Calculated properties

transition-state theory on HSE06-D3(BJ)//r2SCAN+rVV10 predicts that the reaction O-H* + Ru(EtCp)2 → O-Ru(EtCp)* + EtCpH (Ru(EtCp)2 = bis(ethylcyclopentadienyl)ruthenium) at a full inhibitor layer of 1,3-diisopropylimidazol-2-ylidene (bound by IiPr + H* → C9H17N2*; 0.7 per nm²) on methylated amorphous SiO2 as a model for SiOCH, with 2.8 Si–CH3 nm⁻² and 1.4 OH nm⁻² (supercell area 1.45 nm², p_gas = 10 Pa) (remark: not checked against measurements; one patch of a glass that a learned potential made; the slab may have a lower form; with estimated vibrations) has a log10 of the net rate per site in s⁻¹ at 150 °C, for this reaction in the absence of competing ones of -28.2, a log10 of the net rate per site in s⁻¹ at 250 °C, for this reaction in the absence of competing ones of -22.4 and a log10 of the net rate per site in s⁻¹ at 350 °C, for this reaction in the absence of competing ones of -18.8.

DFT (r2SCAN) predicts that an O atom (bonded to 4 Zn; 3.26 Å from the defect) at an O vacancy holding one H (charge -1; as H on metal; the missing O was bonded to 4 Zn; nearest metals Zn at 1.1 Å, Zn at 1.6 Å, Zn at 2.2 Å, Zn at 3.2 Å and Zn at 3.3 Å) in a-InGaZnO (In:Ga:Zn = 1:1:4) (remark: such values missed their lab check; a learned potential made the glass; metals trap two of the electrons, and in HSE06 such forms are almost never as stable as charge +1; includes a lasting rearrangement of the glass) has a ¹⁷O quadrupolar coupling constant C_Q of -2.16 MHz and an electric-field-gradient (EFG) asymmetry η of 0.34.

B2GP-PLYP-D3(BJ)//ωB97X-D3(BJ) predicts that the EI fragmentation GeO(OH) + e⁻ → [OH]⁺ + GeO + 2e⁻ (gas phase) (remark: not checked against measurements) has an Eth (thermochemical, 0 K) of 14.30 eV.

DFT (r2SCAN) gives an O atom (bonded to 1 In, 1 Ga and 2 Zn; 3.01 Å from the defect) at an O vacancy (charge 0; the missing O was bonded to 2 In, 1 Ga and 1 Zn; nearest metals Ga at 1.4 Å, Zn at 1.6 Å, In at 2.5 Å, In at 2.9 Å and Ga at 3.1 Å) in low-density non-crystalline InGaZnO4 (mass density 5.53 g/cm³) (remark: such values missed their lab check; a learned potential made the glass) a ¹⁷O quadrupolar coupling constant C_Q of -1.99 MHz and an electric-field-gradient (EFG) asymmetry η of 0.84.

DFT (r2SCAN) gives a free-standing 0.48 nm diameter [100] nanowire of PtAl [P213] (6 atoms per repeat, as Al3Pt3, 300 K, current along the wire) (remark: not checked against measurements; partly reconstructed from the ideal cut) a ballistic conductance Gb with EF shifted by -0.2 eV of 2.95 G₀, a ballistic conductance Gb with EF shifted by -0.1 eV of 3.00 G₀, a ballistic conductance Gb with EF shifted by +0.1 eV of 3.17 G₀ and a ballistic conductance Gb with EF shifted by +0.2 eV of 3.93 G₀.

r2SCAN+rVV10 predicts that the reaction Si3H8(g) → Si2H5* + SiH3* (dissociative adsorption) at two neighbouring rebonded atoms at a step's foot (bare Si and bare Si) on otherwise hydrogen-terminated Si(001) 2x1 surface with rebonded SB-type steps (4.73 nm² supercell) has a newly formed Si–Si bond length in the product (shorter of two) of 2.34 Å and a product Si-Si bond distance (longer of the two bonds formed) of 2.35 Å.

optB88-vdW//rev-vdW-DF2 gives the decomposition of adsorbed Al(N(CH3)2)3I to adsorbed Al(N(CH3)2)2I and adsorbed N(CH3)2 on Al3Ta(110) with Al termination (remark: this method puts whole depositions too far uphill) a ΔE_rxn (species adsorbed separately) of -1.06 eV.

DFT-LDA predicts that anatase TiO2 ((001) film strained 50% of the way to the lattice of SrRuO3, space group I41/amd, the ideal anatase cell's axes a ≤ b) (remark: the same calculation in PBEsol on the r2SCAN+rVV10 structure missed its lab check) has an ε∞ along a of 6.94, a b-axis optical permittivity of 6.94 and a cc component of the high-frequency dielectric tensor ε∞ of 6.40.

DFT (r2SCAN) gives N at an interstitial site in sapphire (Al2O3) (charge +3, atom: O with 1 N at 1.43 Å and 2 Al at 1.94 to 1.97 Å, 1.4 Å from the defect) (remark: metastable, as the same atoms form a lower defect) a ground-state Bader charge of O of -1.03 e and a Bader charge difference Δq of O (defective minus pristine crystal) of 0.64 e.

r2SCAN + T-matrix and Boltzmann transport predicts that Mo on Si's site in 4H-SiC [P63mc] (4H polytype, quasi-cubic (k) Si site, charge +2, no free-carrier scattering, 1e20 defects/cm³) (remark: this method missed its lab check on dopants that give free carriers; the defect's scattering is probably a little low) has an average phonon-defect scattering rate at 2 THz due to force-constant changes only of 0.22 ns⁻¹, an average phonon-defect scattering rate at 3 THz due to force-constant changes only of 1.1 ns⁻¹, an average phonon-defect scattering rate at 4 THz due to force-constant changes only of 3.4 ns⁻¹, an average phonon-defect scattering rate at 6 THz due to force-constant changes only of 19 ns⁻¹, an average phonon-defect scattering rate at 8 THz due to force-constant changes only of 68 ns⁻¹ and an average phonon-defect scattering rate at 12 THz due to force-constant changes only of 53 ns⁻¹.

r2SCAN + Landauer transport predicts that Ni segregated at the fcc Rh Σ5 (310)[001] symmetric tilt GB (Rh-site substitution, solute areal density 1.09 nm⁻²) (remark: this method missed its lab check on pure metals' clean boundaries; what a magnetic solute adds depends strongly on the functional; the functionals differ on the solute's moment; may not be converged) has an additional specific resistance due to the solute of -0.001 fΩ m², a Sharvin-corrected specific resistance of 0.524 fΩ m², a mean electron reflection probability of 55.3 % and a ballistic Landauer conductance per unit area of 1.056 ×10¹⁵ S/m².

PBE0-D3(BJ)//ωB97X-D3(BJ) gives the Cl⁻ + HfCl3(NH3)⁺ ion-pair channel of gas-phase HfCl4(NH3) under electron impact (remark: not checked against measurements) an Eth (thermochemical, 0 K) of 7.43 eV.

ωB97M-V//ωB97X-D3(BJ) predicts that the gas-phase dissociation Hf(SiMe3)(OMe)3⁻ → Hf(SiMe3)(OMe)2⁻ + OCH3 (remark: not checked against measurements; the ion is at best metastable; a dipole-bound anion wouldn't show in this basis) has a D(0 K) of 4.68 eV.

r2SCAN-D4//ωB97X-D3(BJ) predicts that electron-induced heterolytic cleavage of gas-phase PbH into the Pb cation and the H anion (remark: not checked against measurements) has an Eth (thermochemical, 0 K) of 8.37 eV.

HSE06 on r2SCAN geometries predicts that a Ga atom (neighbours O at 1.89, 1.89, 1.90, 1.93 and 1.95 Å; nearest metal Ga at 2.84 Å; 5.24 Å from the defect) at interstitial H (charge 0; as a hydroxyl; nearest metals Ga at 2.1 Å, Ga at 2.5 Å, Ga at 2.6 Å, Ga at 3.0 Å and Ga at 3.0 Å) in amorphous Ga2O3 (remark: not checked against measurements; a learned potential made the glass; it may ionize in a larger cell; this method's Ga and In couplings were 30 to 70% too small in two measured radicals; the isotropic part lacks core polarization; this form is never the stable one in HSE06) has a ⁶⁹Ga Fermi-contact hyperfine constant of 76.9 MHz, a smallest-magnitude principal value of the ⁶⁹Ga hyperfine tensor of 75.7 MHz, a ⁶⁹Ga HFC tensor principal value of intermediate magnitude of 75.7 MHz and a largest-magnitude principal value of the ⁶⁹Ga hyperfine tensor of 79.3 MHz.

ωB97M-V/SMD//B3LYP-D4 predicts that the aqueous cleavage of the Y-O bond of Y(OH)F(H2O)-OY(OH)2(H2O) (a cluster model of Y2O3) by HF with H3O⁺ (3 further explicit waters, etchant at 1 mol/L, its parts already together, a path on which the metal first binds the new group) (remark: this method missed its lab check; includes the metal's uptake of water; the metal may hold too few waters; forms with a further bridge, which can be much lower, were left out) has a ΔEel(separated reactants → reactant complex) of -277.5 kJ/mol, an electronic energy ΔE of the first TS (formation of the yttrium-fluorine bond) with the isolated reactants as zero of -264.6 kJ/mol, a reaction intermediate electronic energy (bond not yet cleaved, incoming non-water group coordinated to the metal, zero at infinitely separated reactants) of -306.3 kJ/mol, a relative electronic energy of TS2 (Y-O scission, separated reactants as zero) of -260.8 kJ/mol and an electronic energy change from the isolated reactants to the product complex of -264.3 kJ/mol.

r2SCAN + spin-orbit coupling + Boltzmann transport with a constant mean free path predicts that Heusler Pd2ScAl [Fm-3m] (r2SCAN structure) (remark: not checked against measurements; the lattice has imaginary phonons at 295 K in one or more functionals) has a Δρ⊥/ρ0 (orbital, averaged over three axes, Bλ = 100 T·nm) of 0.72 %, a Δρ⊥/ρ0 (orbital, averaged over three axes, Bλ = 1000 T·nm) of 25 %, a longitudinal orbital MR (three-axis average, field × mean free path = 100 T nm) of 0.26 % and a longitudinal orbital MR (three-axis average, field × mean free path = 1000 T nm) of 7.3 %.

RPBE gives W at the Mo(110)/TiN(001) coincidence interface (1 solute per 0.84 nm², 12:10 surface unit cell match, twist angle 26.2°, TiN strain -1.9% and -4.1%) (remark: the same calculation in r2SCAN missed its lab check; an idealized interface, with no sites tried inside the TiN; the fracture surfaces are metastable) a Rice-Wang change in work of separation per solute atom, solute on the Mo fracture surface (negative if embrittling) of -0.01 eV.

r2SCAN with HSE06 band edges predicts that H at an interstitial site in Pb2ZrTiO6 [R3m, No. 160] (under the most favourable growth conditions for the dopant, Δμ_H = -0.71 eV relative to the elemental phase) (remark: a lower state may be missing; not checked against measurements) has a ΔEf(q = +1) with the Fermi energy at the VBM of -1.22 eV, a ΔEf(q = -1) with the Fermi energy at the VBM of 5.04 eV and an E_form (EF at midgap) of 0.72 eV.

hybrid DFT (HSE06) gives V_O near the interface of an amorphous Al2O3 layer on bixbyite In2O3(001) (2.4 Å into the bixbyite In2O3 from interface 1, at a site bonded to 4 In) (remark: one site in one model; one charge is only metastable; this method missed its lab check) a thermodynamic charge transition level ε(+2/+1) above the valence-band maximum of bixbyite In2O3 of 2.86 eV, a transition level below conduction band of bixbyite In2O3 (+2/+1) of -0.26 eV, an Et − Ev (+2/+1), a-Al2O3 of 3.01 eV, a separation between the amorphous Al2O3 conduction-band edge and the +2/+1 trap level, EC − Et of 2.43 eV, a thermodynamic charge transition level ε(+2/0) above the valence-band maximum of bixbyite In2O3 of 2.77 eV and a transition level below conduction band of bixbyite In2O3 (+2/0) of -0.17 eV.

DFT (PBEsol) gives the tetragonal P42/nmc phase of Hf0.5Zr0.5O2 with Sc on 6.25% of the cation sublattice, 1.56% of O sites vacant for charge compensation and a further 1.56% vacant without compensation (fully relaxed, single Hf15Zr15Sc2O62 SQS) (remark: not checked against measurements) a min(apc, bpc, cpc) of 5.060 Å, an intermediate pseudocubic lattice parameter of 5.062 Å and a long-axis lattice parameter of the pseudocubic cell of 5.150 Å.

r2SCAN-D4//ωB97X-D3(BJ) predicts that the Cl⁻ + OsOCl2⁺ ion-pair channel of gas-phase OsOCl3 under electron impact (remark: not checked against measurements) has an Eth (thermochemical, 0 K) of 8.13 eV.

HSE06+D3(BJ)//r2SCAN+rVV10 predicts that a 4-atom Ru cluster on monolayer MoS2 (lowest form found, unreacted with the surface) (remark: the same calculation in r2SCAN+rVV10 missed its lab check) has an average adatom–adatom binding energy per atom of the cluster, isolated-adatom reference (positive = attractive) of 0.75 eV and an average binding energy per atom of the supported cluster, free-atom reference (positive = bound) of 3.45 eV.

hybrid DFT (HSE06) gives a Ge atom (bonded to 4 Si at 2.38 to 2.40 Å; 8.5 Å into the Si0.75Ge0.25 from the interface) in a stack of SiO2 on strained Si0.75Ge0.25(110) lattice-matched in plane to Si (remark: one small model of the interface) a net charge on Ge from ground-state IAO population analysis of -0.09 e.